First-principles data

compound	symmetry	method	net magnetic moment [μB per atom]
RbLiHfSe3	Cmcm, orthorhombic	r²SCAN	0.00
ScB2C2	Pbam	r²SCAN	0.00
Li2BeSe2	I-42d, tetragonal	r2SCAN+rVV10	0.00
Zr2O3(C4O4)	Cmmm, orthorhombic	r2SCAN+rVV10	0.00